Simulation summary

bond scission in AlH(CH3)2* to give AlH(CH3)* and CH3* on Al-terminated RuAl(100) with a pre-existing Ru adlayer of 22.3 atoms per nm², cell cross-section 1.07 nm^2
functional: harmonic transition-state theory on optB88-vdW//rev-vdW-DF2
remark: the same calculation in rev-vdW-DF2 missed its lab check on clean surfaces' barriers; a bond is so stretched that an adsorbate may be little more than its pieces; the program warned about an electronic state; an adsorbed state may be short-lived; it may split as it lands; the layer has a lower arrangement that the search missed; the layer is metastable; further bonds break past the saddle
log10 kf(200 °C) in s⁻¹: 12.5
log10 kf(300 °C) in s⁻¹: 12.6
log10 kf(400 °C) in s⁻¹: 12.7

reaction NiCl2* → NiCl* + Cl* on Ni-terminated δ-Ni2Si(100) (axes b < a < c) precovered with 11.5 H per nm², cell cross-section 1.05 nm^2
functional: harmonic transition-state theory on RPBE//rev-vdW-DF2
log10 kf(200 °C) in s⁻¹: 9.6
log10 kf(300 °C) in s⁻¹: 10.2
log10 kf(400 °C) in s⁻¹: 10.6
log10(reaction probability per collision from the gas) at 300 °C, site blocking by the layer ignored: 0.0

reaction TiCpCl3* → TiCpCl2* + Cl* on Si/Ti-terminated C54-TiSi2(131) (axes a < b < c)
functional: harmonic transition-state theory on RPBE//rev-vdW-DF2
remark: the barrier may be too low, as DFT didn't follow the whole path; it probably has a faster way to split
log10 kf(200 °C) in s⁻¹: 12.1
log10 kf(300 °C) in s⁻¹: 12.1
log10 kf(400 °C) in s⁻¹: 12.1
base-10 logarithm of the per-site reverse rate constant in s⁻¹ at 300 °C and unit coverages: -3.4
reactive sticking coefficient at 300 °C (log10): 0.0

reaction RhCl3* + Si* → RhCl2* + SiCl* on Si-terminated MnP-type RhSi(011) (axes b < a < c) precovered with 12.6 Si per nm², cell cross-section 1.58 nm^2
functional: harmonic transition-state theory on rev-vdW-DF2
remark: this method missed its lab check on clean surfaces' barriers; the surface itself rearranges; the layer rearranges into a higher form than its reference, and a lower one may exist; it may split as it lands; the barrier may be too high, as the path starts above the reactants' lowest state; the search may have missed a lower arrangement of the layer; may be too fast, as any rise to the separated fragments isn't counted; further bonds break past the saddle
log10 k_fwd (s⁻¹ per site, unit coverages) at 200 °C: -10.0
log10 k_fwd (s⁻¹ per site, unit coverages) at 300 °C: -5.9
log10 k_fwd (s⁻¹ per site, unit coverages) at 400 °C: -3.1

AlH(CH3)2Cl* + Cu* ⟶ Al(CH3)2Cl* + CuH* on the mixed Al-Cu termination of the η2 phase of CuAl, (001) with axes b < c < a
functional: harmonic transition-state theory on RPBE//rev-vdW-DF2
remark: the saddle is only one stage's, and another may be higher; DFT didn't follow the whole path
log10 k_fwd (s⁻¹ per site, unit coverages) at 200 °C: 5.8
log10 k_fwd (s⁻¹ per site, unit coverages) at 300 °C: 6.9
log10 k_fwd (s⁻¹ per site, unit coverages) at 400 °C: 7.7
base-10 logarithm of the per-site reverse rate constant in s⁻¹ at 300 °C and unit coverages: 4.7

the reaction Co(acac)2* → Co(CH3C(O)CHC(CH2)O)(acac)* + H* on Si-terminated CoSi2(111) precovered with 8.1 H per nm², 1.49 nm² cell, acac: acetylacetonate
functional: harmonic transition-state theory on rev-vdW-DF2
remark: this method missed its lab check on clean surfaces' barriers; the layer has a lower arrangement that the search missed; may be too fast, as any rise to the separated fragments isn't counted
log10 kf(200 °C) in s⁻¹: 8.4
log10 kf(300 °C) in s⁻¹: 9.4
log10 kf(400 °C) in s⁻¹: 10.2
log10(reaction probability per collision from the gas) at 300 °C, site blocking by the layer ignored: 0.0

reaction Ni(CH2CHCH2)(Cp)* → Ni(cyclo[CCHCHCHCH])(CH2CHCH2)* + H* on Ni/Si-terminated NiSi(111) precovered with 5.2 Cl per nm², cell cross-section 1.16 nm^2
functional: harmonic transition-state theory on RPBE//rev-vdW-DF2
remark: the layer rearranges into a higher form than its reference, and a lower one may exist; the search may have missed a lower arrangement of the layer; may be too fast, as any rise to the separated fragments isn't counted; the reactant is unbound in this method, so this means little
log10 kf(200 °C) in s⁻¹: -5.0
log10 kf(300 °C) in s⁻¹: -2.1
log10 kf(400 °C) in s⁻¹: 0.0

Mo(PF3)6* → Mo(PF3)5* + PF3* on silicon-terminated tetragonal MoSi2(112) with 3.6 preadsorbed I/nm², cell cross-section 1.65 nm^2
functional: harmonic transition-state theory on r2SCAN+rVV10//rev-vdW-DF2
remark: the same calculation in rev-vdW-DF2 missed its lab check on clean surfaces' barriers; the surface itself rearranges; only an estimate, as no saddle converged; may be too fast, as any rise to the separated fragments isn't counted
log10 kf(200 °C) in s⁻¹: -20.8
log10 kf(300 °C) in s⁻¹: -15.4
log10 kf(400 °C) in s⁻¹: -11.6
log10(reaction probability per collision from the gas) at 300 °C, site blocking by the layer ignored: -26.9